| Formula | Space group | Method | Remark | ΔE_mix vs. Fmmm Ta2Au and Fmmm Mo2Au [meV atom⁻¹] |
|---|---|---|---|---|
| TaMoAu | Cmmm | r²SCAN | doubtful: the cell and its end members may not have kept one structure | -93.28 |
| TaMo3Au2 | Amm2 | rSCAN | doubtful: it includes the strain energy of another functional's geometry | -41.27 |